First-principles data

When a surface Ir atom (bonded to 9 Ir, and to N of the adsorbate; 1.1 Å below the adsorbate-free surface's top heavy atom) beside intact adsorbed SiH3(NMe2) on Ir(111), with a quarter layer of O in fcc hollows (2×2) (coverage 0.98 per nm²) is calculated with RPBE ΔSCF on r2SCAN+rVV10 geometries (remark: its lab check passed, but had no case like this; at best metastable, as a reacted form is lower), the core-level Ir 4f7/2 binding energy (from the Fermi level, calibrated to one measured line) is 60.39 eV and the core-level Ir 4f7/2 binding-energy shift (relative to the substrate's own line) is -0.42 eV.